Computed values

NbCu2BaN3 (No. 36), spin-restricted | r²SCAN | density: 5.99 g/cm³ | cohesive energy: 4.96 eV/atom
ZrAu4O4 (No. 1) | r²SCAN | volume: 14.3 Å³/atom